{"formula": "low-density a-InGaZnO4 (ρ = 4.75 g/cm³)", "case": "O atom (bonded to 1 In, 1 Ga and 2 Zn; 3.34 Å from the defect) at an O vacancy holding one H (charge -1; as H on metal; the missing O was bonded to 1 Ga and 2 Zn; nearest metals Ga at 1.8 Å, Zn at 2.3 Å, Zn at 2.7 Å, In at 3.1 Å and Ga at 3.8 Å)", "xc": "HSE06 on r2SCAN geometries", "remark": "such values missed their lab check; a learned potential made the glass; metals trap two of the electrons, and in HSE06 such forms are almost never as stable as charge +1", "¹⁷O C_Q [MHz]": 2.95}